Computed values

Crystal	Symmetry	System	Method	Remark	Result
Ga-Zn-O in the amorphous phase (Ga:Zn at. ratio 5:1)	-	Zn atom (neighbours O at 2.02, 2.03, 2.04, 2.07 and 2.16 Å; nearest metal Ga at 2.92 Å), non-defective cell, melt-quench realization 7	LAK ΔSCF on r2SCAN geometries	not checked against measurements; a learned potential made the glass	Zn 2p XPS binding energy shift vs. the mean over Zn atoms in the defect-free film 0.01 eV
monoclinic hafnia	P2₁/c, #14	Mg incorporated on the Hf sublattice next to W incorporated on the Hf sublattice (MgHf–WHf), charge +1, spin 1/2, about C1 symmetry, nucleus: O with 3 Hf at 2.04 to 2.18 Å, 2.75 Å from the atom with the most spin	r2SCAN on HSE06 geometries	this charge is never the stable one	¹⁷O nuclear quadrupole coupling e²Qq/h 1.16 MHz; Voronoi atomic spin population ρ 0.053 electrons